First-principles data

We ran r2SCAN molecular dynamics on one impact of a neutral 75 eV Ar atom on bare Si(100)-p(2×2) surface with asymmetric dimers (normal incidence, impact parameter 1.79 Å to a topmost Si and 0.84 Å to a second Si 1.4 Å below the top, T = 0 K, at maximum force on the projectile) (remark: one trajectory, not a mean) and found that its force on the projectile is 63.5 eV/Å, its distance from the projectile to the nearest Si atom is 1.40 Å and its kinetic energy of the projectile is 44.15 eV.

We ran r2SCAN molecular dynamics on one impact of a neutral 25 eV Ar atom on bare Ge(100)-p(2×2) surface with asymmetric dimers (at normal incidence, aiming point 0.1 Å from the highest Ge atom, line of incidence 0.10 Å from surface Ge and 1.87 Å from Ge at a depth of 1.6 Å, substrate at 0 K, when the force on the projectile peaks) (remark: one trajectory, not a mean) and found that its force on the projectile is 56.5 eV/Å, its distance from the projectile to the nearest Ge atom is 1.49 Å and its kinetic energy of the projectile is 4.10 eV.

We ran r2SCAN molecular dynamics on one impact of a neutral 25 eV F atom on freestanding monolayer h-BN (incident along the normal, aimed at a point 0.1 Å from the highest B atom, on a line that passes 0.10 Å from B at the top and 1.38 Å from N at the top, slab at 0 K, at the moment of the greatest force on the projectile) (remark: one trajectory, not a mean) and found that its force on the projectile is 85.4 eV/Å, its distance from the projectile to the nearest B atom is 0.92 Å, its depth of the projectile (below the host's highest atom, negative above it) is -0.91 Å and its kinetic energy of the projectile is 5.30 eV.

When one impact of a neutral 25 eV Cl atom on fluorinated monoclinic HfO2(-111) at a coverage of 18.3 F nm⁻² (normal incidence, aimed 0.1 Å from the highest Hf atom, on a line passing 0.54 Å from an F 1.8 Å above the top and 0.10 Å from an Hf at the top, slab at 0 K, at the moment of greatest force on the projectile) is calculated with r2SCAN molecular dynamics (remark: one trajectory, not a mean), the force on the projectile is 26.3 eV/Å, the distance from the projectile to the nearest F atom is 1.32 Å, the depth of the projectile (below the host's highest atom, negative above it) is -2.71 Å and the kinetic energy of the projectile is 12.21 eV.

We ran r2SCAN molecular dynamics on one impact of a neutral 25 eV H atom on clean β-Si3N4 (0001) surface after reconstruction (incidence along the surface normal, lateral distance 1.78 Å to the N atom 0.8 Å below the top and 0.46 Å to the Si atom 1.9 Å below the top, slab temperature 0 K, at peak projectile force) (remark: one trajectory, not a mean) and found that its force on the projectile is 67.4 eV/Å, its distance from the projectile to the nearest Si atom is 0.79 Å, its depth of the projectile (below the host's highest atom, negative above it) is 1.30 Å and its kinetic energy of the projectile is 8.26 eV.